Simulation summary

When the reaction cyclo[C(CH2)CCCCHCH]* → cyclo[C(CH)CCCCHCH]* + H* on Ru(10-15) is calculated with rev-vdW-DF2, the C-H distance in the transition state (breaking bond) is 1.57 Å, the magnitude of the transition state's imaginary frequency (rigid slab) is 803 cm-1, the net Bader charge on the adsorbate in the transition state is -1.33 e and the zero-point correction to the forward barrier is -0.17 eV.